Calculated properties

ThFeAsN (space group P4/nmm) (double counting: following, bands: pbesol, kelvin: 600) was studied in PBEsol+DMFT at 600 K, where its magnetic ions' share of the states at the poorer edge of the gap by DMFT, taken as 0 if there is no gap or a wide band sets it equals 0.00 %.
V<sub>2</sub>Mn<sub>2</sub>C (space group P4/nmm) (double counting: fixed, bands: pbesol, kelvin: 600) was studied in PBEsol+DMFT at 600 K with a fixed double counting, where its magnetic ions' share of the states at the poorer edge of the gap by DMFT, taken as 0 if there is no gap or a wide band sets it equals 0.00 %.
Within r2SCAN+DMFT at 600 K, Sr<sub>4</sub>TiV<sub>3</sub>O<sub>12</sub> (space group Im-3m) (double counting: following, bands: r2scan, kelvin: 600) is found to have a magnetic ions' share of the states at the poorer edge of the gap by DMFT, taken as 0 if there is no gap or a wide band sets it of 0.00 %.
HfCr<sub>4</sub> (space group P4/nmm) (double counting: fixed, bands: r2scan, kelvin: 600) was studied in r2SCAN+DMFT at 600 K with a fixed double counting, where its magnetic ions' share of the states at the poorer edge of the gap by DMFT, taken as 0 if there is no gap or a wide band sets it equals 0.00 % and its mean lasting moment of the Cr atoms by DMFT equals 0.18 μB.